First-principles data

When CmCO (No. 12) is calculated with r2SCAN, the electron effective mass m_e* at 3° from a is 0.59 m_0, the m_e* along b is 1.4 m_0 and the electron effective mass along a direction 3° from the reciprocal axis c* is 2.4 m_0.
When BaAg(SeO3)2 (C2/c) is calculated with r2SCAN, the electron effective mass along a direction 21° from the reciprocal axis c* is 4.5 m_0, the m_e* along b is 10 m_0 and the electron effective mass at 8° from [10−1] is 34 m_0.
When Ba2PtNpO6 (No. 12) is calculated with r2SCAN, the m_e* along b is 1.2 m_0 and the electron effective mass along c is 1.4 m_0.
When BiSc2OsO8 (Cmmm) is calculated with r2SCAN, the electron effective mass along c is 0.13 m_0, the electron effective mass along a is 0.72 m_0 and the m_e* along b is 4.6 m_0.
We ran r2SCAN on CaCrPa2O8 (No. 65) and found that its electron effective mass along a is 2.0 m_0.
When La2CdPtO6 (No. 14) is calculated with r2SCAN, the m_e* along b is 1.1 m_0, the electron effective mass along a direction 10° from the reciprocal axis c* is 1.4 m_0 and the electron effective mass m_e* at 10° from a is 1.7 m_0.
When Tl2PuS3 (P21/m) is calculated with r2SCAN+rVV10, the m_e* along b is 7.9 m_0 and the m_e* along [101] is 8.2 m_0.
We ran r2SCAN+U on BaSr2MnO5 (I4/mcm) and found that its electron effective mass along c is 29 m_0.
We ran r2SCAN+rVV10 on C16H26O2S2 (P-1) and found that its electron effective mass at 6° from the normal to the ac plane is 1.9 m_0, its electron effective mass m_e* at 5° from a is 2.3 m_0 and its electron effective mass along a direction 4° from the reciprocal axis c* is 45 m_0.
We ran r2SCAN on Nb3O2Cl5 (No. 58) and found that its electron effective mass along a is 1.3 m_0, its electron effective mass along c is 7.9 m_0 and its m_e* along b is 45 m_0.
When In4Br7 (No. 15) is calculated with r2SCAN+rVV10, the electron effective mass along a is 0.60 m_0, the m_e* along b is 0.68 m_0 and the electron effective mass perpendicular to the ab plane is 2.4 m_0.
We ran r2SCAN on Sr3CoON2 (No. 123) and found that its m_e* (∥ ab) is 3.8 m_0.
We ran r2SCAN on K7SrGd2B15O30 (No. 155) and found that its m_e* (∥ ab) is 0.66 m_0 and its electron effective mass along c is 0.63 m_0.
When IrPTe (No. 31) is calculated with r2SCAN, the electron effective mass along c is 0.41 m_0, the m_e* along b is 0.57 m_0 and the electron effective mass along a is 0.63 m_0.
When Tl2HfO3 (No. 11) is calculated with r2SCAN+rVV10, the m_e* along b is 0.14 m_0, the effective electron mass at 5° to the c direction is 0.46 m_0 and the effective electron mass at 5° to the a* axis is 1.2 m_0.
We ran r2SCAN+rVV10 on OsOBr2 (No. 71) and found that its electron effective mass along a is 0.088 m_0, its m_e* along b is 8.4 m_0 and its electron effective mass along c is 42 m_0.